First-principles data

TiYPO [No. 129] / PBEsol / lowest zone-centre optic mode frequency (negative when imaginary): 75.69 1/cm / 300 K lattice-scattering resistivity in the basal plane: 29.31 uOhm cm / phonon contribution to the c-axis resistivity at 300 K: 1960 uOhm cm / electron-phonon mass enhancement parameter λ: 0.533 / 300 K electron mean free path: 5.080 nm
In₂Rh [No. 36], uniaxial strain ∥ [001]: +3%, transverse dimensions constant / HSE06 / lowest zone-centre optic mode frequency (negative when imaginary): 38.08 1/cm
BaSnN2 [P4/nmm], on the lattice of BaTiN2 / PBEsol / lowest zone-centre optic mode frequency (negative when imaginary): 94.40 1/cm
GaB₃Sb₂As₂ [No. 8], uniaxial strain ∥ [010]: +2%, transverse dimensions constant / r2SCAN (remark: doubtful: differences from other cells or methods may come from unequal k-meshes, smearings or other settings) / lowest zone-centre optic mode frequency (negative when imaginary): 48.10 1/cm
wurtzite MgSe [P63mc], -3% biaxial strain in the (10-10) plane / PBEsol+D3(BJ)+SOC / lowest zone-centre optic mode frequency (negative when imaginary): 47.55 1/cm
hcp Co [P63/mmc], +1.5% shear strain between [1-100] and [0001] / r2SCAN / lowest zone-centre optic mode frequency (negative when imaginary): -248.8 1/cm
CrNbN [No. 129], uniaxial strain ∥ [001]: +2%, transverse dimensions constant / HSE06 / lowest zone-centre optic mode frequency (negative when imaginary): 143.5 1/cm
NbHfCSb [No. 186] / PET-OMat-S (machine-learned potential) / lowest zone-centre optic mode frequency (negative when imaginary): 65.55 1/cm